Simulation summary

PET-OMAD-S (machine-learned potential) gives Sc₄Mo₄B₅C [No. 1] a polycrystalline shear wave velocity of 3.877 km/s and a Debye temperature ΘD from the average sound velocity of 535.0 K.
LDA predicts that a (0001) film of Rh2Ni3 (about 10 Å thick ({111} on the underlying cubic axes), with Cu for the outermost Ni) has a theoretical energy gap of 0.00 eV.
GGA-PBEsol gives a Bi_{S} center in SrLa₂S₂F₄ [No. 139] (sublattice concentration 1/8) an energy of substitution of 4.85 eV.
GGA-PBEsol gives a (110) surface slab of HfTi₂Se (≈10-Å-thick layer with the outermost Ti substituted by V, indices in the ordered crystal's lattice basis) a vacuum work function of 3.63 eV.
HSE predicts that a neutral Hᵢ center in ordered In₀.₁₂₅Ga₀.₈₇₅As [No. 6] (32-site supercell, all Δμ = 0 relative to the elemental phases) (remark: doubtful: it includes the strain energy of another functional's geometry) has an E_f of 2.10 eV.
GGA-PBEsol predicts that the (010) surface plane of TaNbMnB₄ [No. 44] (6.4 Å thick film) has a density of states within about 0.2 eV of the Fermi energy of 0.566 states/eV per atom, a spin polarization ratio near the Fermi energy of -1.35 % and a maximum spin magnetic moment on a single atom of 2.928 μ_B.
LDA predicts that the (110) surface of LaScAl2 [P4/mmm] (12.5 Å film) (remark: doubtful: it includes the strain energy of another functional's geometry) has a surface energy of 1.25 J m⁻².
r²SCAN predicts that ordered HgS₀.₅Te₀.₅ [No. 122] has a lattice constant a of 6.252 Å, a length of lattice vector c of 12.46 Å, a mass density of 7.649 g cm⁻³, a mean NN distance of 2.649 Å and a smallest interatomic separation of 2.588 Å.
When undoped CdSiP2 (chalcopyrite, I-42d) is measured, the band gap is 2.2 eV (0 K). HSE predicts that a Mn_{Cd} center in cadmium silicon phosphide chalcopyrite (sublattice concentration 1/10) has a theoretical largest energy gap near the Fermi level of 1.899 eV, a theoretical ε(lowest unoccupied) − ε(highest occupied) of 1.899 eV, a total spin magnetic moment of the cell of 5 μ_B and a maximum spin magnetic moment on a single atom of 4.435 μ_B.
GGA-PBEsol gives a neutral Vac_{Zn} center in ZnN₂O₆ [No. 205] (calculated in a cell of 36 atoms) a total spin magnetic moment of the cell of 2.001 μ_B and a maximum spin magnetic moment on a single atom of 0.103 μ_B.
r²SCAN gives a neutral Ga-on-Au antisite in AuGa2Se4 [P-42m] (28-atom cell) a mean outward relaxation of the nearest neighbours around the defect of -0.122 Å and a maximum atomic displacement in the host lattice of 0.172 Å.
r²SCAN predicts that NbAlCo₂ [No. 119] has a mass density of 7.664 g cm⁻³, a mean NN distance of 2.514 Å, an Al–neighbour distance averaged over the 12 closest atoms of 2.641 Å and a Co–neighbour distance averaged over the 12 closest atoms of 2.641 Å.
AM05 gives a neutral Vac_{O} center (next to 1 Hf and 2 Sn) in HfSnO₄ [No. 113] (calculated in a cell of 24 atoms) a theoretical largest energy gap near the Fermi level of 1.452 eV and a theoretical ε(lowest unoccupied) − ε(highest occupied) of 1.452 eV.
GGA-PBEsol gives K2ScSbTe4 [P2/m] a me* of 0.20 m₀.
GGA-PBEsol gives NiAu6Cu5 [Immm] a theoretical energy gap of 0.00 eV.
r²SCAN predicts that a neutral Vac_{Ta} center (site 2 of 3) in TiTa₅W₆ [No. 12] (calculated in a cell of 24 atoms) has a mean outward relaxation of the nearest neighbours around the defect of -0.076 Å and a maximum atomic displacement in the host lattice of 0.081 Å.